First-principles data

Q: What does HSE06 give for hexagonal ScRh3B2 (P6/mmm) (sheared by +1.5% between the [0001] and [1-100] axes)?
A: The calculated band gap is 0.00 eV.